Computed values

Rb3LaPu2Te6 in C2/m | HSE06 hybrid DFT | calculated E_gap 2.2 eV
K2CaCuCl5 in Cmc21 | HSE06 hybrid DFT | calculated E_gap 4.1 eV
Sr2HfSnO6 in P21/c | HSE06 hybrid DFT | calculated E_gap 6.0 eV
UIrS4 in P2/m | r²SCAN+rVV10 | calculated E_gap 0.7 eV
AcOF in R-3m | HSE06 hybrid DFT | calculated E_gap 5.3 eV
Ca2NiFeO6 in C2/m | r²SCAN+U | calculated E_gap 0.0 eV
K3CrBr6 in P21/c | r²SCAN+U+rVV10 | calculated E_gap 2.4 eV
TaVSb4 in Cm | r2SCAN meta-GGA | calculated E_gap 0.0 eV
CaZrV2O7 in C2 | HSE06 hybrid DFT | calculated E_gap 2.3 eV
LaMg3Zn3 in P63/m | r2SCAN meta-GGA | calculated E_gap 0.0 eV
Ag2Zn9Al in P4/mmm | r2SCAN meta-GGA | calculated E_gap 0.0 eV
AlCr5S8 in F-43m | HSE06 hybrid DFT | calculated E_gap 1.1 eV